Crystal, Space group, System, Functional, Theoretical Eg^dir [eV]
Cs2HOCl(010) surface, P21/m, 9.3 Å film, HSE06, 4.596
SnAg2S2Te(100) surface, Cmc21, 12.3 Å film, GAM, 1.381
ZrHf3Se6Te2, Cm, "isolated sheet, 1 layer", r2SCAN, 0.334
LiZnCl3, Cmc21, "sheet, 2 layers", HSE03, 5.873
FrTl2Cl3, I4/mmm, "(100) surface, 7.0 Å film", N12-SX, 3.758
SnGeSe4, C2/c, "isolated sheet, 1 layer", LDA, 0.417
ReWTaS6, Cm, "isolated sheet, 1 layer", HSE12s+SOC, 1.489
SnGe3(100) surface, C2, "10.4 Å film, hydrogen-capped", PBEsol, 0.734